First-principles data

LiAgMn2TiSe6 [#149] | WC | net magnetic moment μ 0.7 μ_B/atom
Sc4TiIn5 [#123] | r2SCAN meta-GGA (remark: doubtful: two programs disagree under PBEsol) | net magnetic moment μ 0.3 μ_B/atom
NdAlSi2 [#164] | DFT (PBEsol) | net magnetic moment μ 0.9 μ_B/atom
La3Mn2N5 [#71] | DFT (PBEsol) (remark: not the ground state) | net magnetic moment μ 0.4 μ_B/atom